Calculated properties

| formula | symmetry | method | CIELAB lightness | a* | b* value | CIELAB chroma C* |
|---|---|---|---|---|---|---|
| MnCu4Au5 | P4/mmm | r2SCAN meta-GGA | 84 | 2 | 10 | 10 |
| Ti6RhSn2 | P-62m | r2SCAN meta-GGA | 76 | 2 | 3 | 4 |
| yttrium palladium borocarbide (YPd2B2C) | I4/mmm | r2SCAN meta-GGA | 66 | 4 | -1 | 4 |
| ordered BaCuAs0.5P0.5 | P-6m2 | r2SCAN meta-GGA | 71 | -1 | 5 | 5 |
| CuSc3Si2 | Pnma | r2SCAN meta-GGA | 77 | 0.00 | 6 | 6 |
| Al6Sc2Y | P6/mmm | r2SCAN meta-GGA | 76 | 4 | -3 | 5 |
| Pt3Pr2Si5 | Ibam | r2SCAN meta-GGA | 74 | 2 | 0.00 | 2 |
| RhScSb | F-43m | r2SCAN meta-GGA | 68 | 0.00 | -9 | 9 |
| V4Sn2CN | P-3m1 | r2SCAN meta-GGA | 75 | 0.00 | 3 | 3 |
| Ir2Rh3Sr2B4 | Fmmm | r2SCAN meta-GGA | 75 | 1 | 5 | 6 |
| CoFeMnV | F-43m | r2SCAN meta-GGA | 80 | -1 | 1 | 2 |
| CaCu2In | Pnma | r2SCAN meta-GGA | 85 | -2 | 5 | 5 |